The (100) surface of Cu2SiSeS2 (space group Imm2) was studied in r2SCAN (remark: on (100), C next to Si, H to S), where its dissociative chemisorption energy of CH$_4$ with fragments on neighbouring sites at the r²SCAN level equals -0.12 eV.

Within r²SCAN+rVV10, the (110) surface of As4S4 (space group C2/c) is found to have an ionization energy of 5.75 eV.

Within r2SCAN, HfGeS (space group P4/nmm) is found to have a G-modulus of 88 GPa and a Young's modulus of elasticity of 217 GPa.

LaPS (space group Pnma) was studied in r²SCAN+rVV10, where its B$_0$ equals 77 GPa.

MgV$_2$O$_5$ (space group Cmcm) was studied in r²SCANh, where its theoretical band-gap energy equals 3.07 eV.

Within r2SCAN, Ca3Al2P4 (space group C2/c) is found to have a formation energy per atom of -1.19 eV atom⁻¹.

Within r2SCAN, a (11$\bar{2}$1) slab of SrCo$_2$Al$_9$ (space group P6/mmm) (non-spin-polarized) is found to have a surface formation energy of 1.48 J/m^2.

Within r²SCAN+rVV10, Nb3WMo (space group I4mm) is found to have an atomic volume of 16.9 A^3/atom.

Sn$_4$As$_3$ (space group R$\bar{3}$m) was studied in r²SCAN+rVV10, where its net magnetization equals 0.00 μB per atom.

Within r2SCAN, a (101) slab of ZrGa$_3$ (space group I4/mmm) is found to have a surface formation energy of 1.29 J/m^2.

Within BEEF-vdW, NiCu$_3$ (space group Pm$\bar{3}$m) is found to have an atomic volume of 12.0 A^3/atom.

Within HSE06, LaY$_3$O$_6$ (space group Ia$\bar{3}$) is found to have a theoretical smallest valence-to-conduction band separation at the same k-point of 5.56 eV, a theoretical electronic band gap E$_g$ with SOC included of 5.46 eV, a theoretical density of 5.32 g/cm^3 and a signed distance to the hull of all other phases (positive above) of 26 meV/atom.

Ta2Cu (space group I4/mcm) was studied in r2SCAN, where its formation energy per atom equals 0.03 eV atom⁻¹.

Ge2SeS (space group Pmc21) was studied in r²SCAN+D4, where its B$_0$ equals 27 GPa.

Within HSEsol, K$_{16}$YBi$_7$Cl$_{40}$ (space group Cm) is found to have a formation energy per atom of -1.72 eV atom⁻¹.

Within r2SCAN, CdGa$_4$Sb$_4$S (space group R3m) is found to have a B$_0$ of 54 GPa.